GGA-PBE predicts that the (110) surface of zinc blende GaN (space group F-43m, cubic) (4.8 Å thick film) has an electron affinity (EA) of 4.26 eV. In experiments on GaN (wurtzite, P63mc), the electron affinity is 4.1 eV (298 K).

DFT-LDA gives a 2D sheet of MoSeTe (space group P-3m1, trigonal) (3-layer-thick film) (remark: doubtful) an electron affinity (EA) of 4.64 eV.

TPSS predicts that a 2D sheet of ordered InSe0.75S0.25 (space group Cm, monoclinic) (2-layer-thick film) (remark: doubtful) has an electron affinity (EA) of 4.42 eV.

GGA-PBE gives the (100) surface of FeAsS (space group P21/c, monoclinic) (10.4 Å thick film) (remark: doubtful) an electron affinity (EA) of 4.72 eV.